A surface O atom (bonded to Si, and to Ga of the adsorbate; 1.3 Å below the adsorbate-free surface's top heavy atom) beside reacted GaMe3 (split into C2H6Ga (on O) and C2H6 (with CH3 from the slab, with no bond to the surface)) on α-cristobalite SiO<sub>2</sub>(101) surface with 4.9 OCH<sub>3</sub> groups per nm² (coverage 0.61 per nm²) was studied in PBEsol ΔSCF on r2SCAN+rVV10 geometries (remark: its lab check passed, but had no case like this; other products may be lower), where its O 1s BE (vs. E<sub>vac</sub> of the adsorbate-free surface, one-point calibration to experiment) equals 535.33 eV and its O 1s CLS relative to the substrate component equals -1.53 eV.

Within HSE06-D3//r2SCAN+rVV10, Pt(MeCp)Me3 adsorbed on aminated monoclinic HfO2(001), with 3.8 bridging NH2 and 3.8 bridging OH per nm² (coverage 0.95 per nm², intact) (remark: not checked against measurements; the surface is metastable, as it has a lower form) is found to have an adsorbate binding energy E<sub>b</sub> (more negative = stronger binding) of -0.90 eV.